Calculated properties

crystal & space group & system & method & remark & Fermi-contact hyperfine coupling a for silicon-29 [MHz] & anisotropic HF interaction constant b for ²⁹Si (defined by A∥ = a + 2b) [MHz] \\
\hline
4H-SiC & P63mc & S on C's site next to a vacancy of Si, 4H polytype, charge -1, spin 1/2, on the hexagonal site of C and the quasi-cubic site of Si, about C1 symmetry, nucleus: Si with 4 C at 1.84 to 1.91 Å, 1.84 Å from the atom with the most spin & HSE06 & the isotropic part lacks core polarization & 34.1 & 0.65 \\